First-principles data

Sb$_3$AsN$_4$, 2D sheet by SCAN (remark: doubtful: it includes the strain energy of another functional's geometry) → ΔE$_{mix}$ vs. isostructural 2D AsN and 2D SbN 7.359 meV per atom
SbAsN$_2$, 2D sheet by DFT-LDA (remark: doubtful: it relaxed to a cell whose proportions differ from the given one's by over 8%) → ΔE$_{mix}$ vs. isostructural 2D AsN and 2D SbN -11.39 meV per atom